{"compound": "CuBe4CoO6", "space_group": "P-3m1", "method": "r²SCAN+U", "bulk modulus [GPa]": 216}
{"compound": "TlSbTeO6", "space_group": "Imma", "method": "r²SCAN+rVV10", "bulk modulus [GPa]": 133}
{"compound": "Be4MoC3", "space_group": "No. 194", "method": "r2SCAN", "bulk modulus [GPa]": 251}
{"compound": "VSiP2O8", "space_group": "No. 56", "method": "r²SCAN+U", "bulk modulus [GPa]": 27}
{"compound": "PtZn2O4", "space_group": "No. 91", "method": "r2SCAN", "bulk modulus [GPa]": 179}
{"compound": "Ni3Ge2", "space_group": "No. 62", "method": "r2SCAN", "bulk modulus [GPa]": 173}
{"compound": "Ba2AuSn16", "space_group": "Fd-3m", "method": "r2SCAN", "bulk modulus [GPa]": 38}
{"compound": "Ni2TcNb5B6", "space_group": "No. 38", "method": "r2SCAN", "bulk modulus [GPa]": 278}
{"compound": "TiLi2S3", "space_group": "No. 2", "method": "r2SCAN", "bulk modulus [GPa]": 53}
{"compound": "Hg2SiSe4", "space_group": "No. 121", "method": "r²SCAN+rVV10", "bulk modulus [GPa]": 34}
{"compound": "Al2Be3Ce3O12", "space_group": "No. 230", "method": "r2SCAN", "bulk modulus [GPa]": 196}
{"compound": "Sn2FeSbO8", "space_group": "No. 3", "method": "r²SCAN+U", "bulk modulus [GPa]": 201}
{"compound": "Sc2SbBr2", "space_group": "No. 164", "method": "PBEsol", "bulk modulus [GPa]": 17}
{"compound": "LiRhCuSb", "space_group": "P4/nmm", "method": "PBEsol", "bulk modulus [GPa]": 119}
{"compound": "YTa3S6", "space_group": "P6322", "method": "r²SCAN+rVV10", "bulk modulus [GPa]": 99}
{"compound": "Mo4TiMgCs2O16", "space_group": "No. 2", "method": "r2SCAN", "bulk modulus [GPa]": 12}